DFT results

r2SCAN+rVV10 predicts that Sb2O2(SO4) (P21212) has a geometric thickness of one layer (without vdW radii) of 3.43 Å, a bulk interlayer spacing of 4.96 Å and a minimum interatomic separation between neighbouring layers of 2.93 Å. r2SCAN+rVV10 predicts that Nb2SeS3 (R-3m) has a geometric thickness of one layer (without vdW radii) of 3.42 Å, a layer strain upon isolation from the bulk of 0.2 %, a bulk interlayer spacing of 6.21 Å and a minimum interatomic separation between neighbouring layers of 3.57 Å. r2SCAN+rVV10 gives Bi3As (bismuth arsenide) (No. 160) a geometric thickness of one layer (without vdW radii) of 5.51 Å, a layer strain upon isolation from the bulk of -3.0 %, a bulk interlayer spacing of 7.75 Å and a minimum interatomic separation between neighbouring layers of 3.55 Å. r2SCAN+rVV10 gives ZrGeTe3Se (No. 36) a geometric thickness of one layer (without vdW radii) of 7.47 Å, a bulk interlayer spacing of 7.93 Å and a minimum interatomic separation between neighbouring layers of 3.84 Å.